First-principles data

HgIn₄Bi₄Se (R3m, rhombohedral); vdW-DF-C09 (remark: doubtful: it includes the strain energy of another functional's geometry); formation energy: 0.02 eV per atom
Y₂Pt₃PdAl₂ (P3m1, trigonal); HSE06 hybrid DFT (remark: doubtful: it includes the strain energy of another functional's geometry); formation energy: -1.29 eV per atom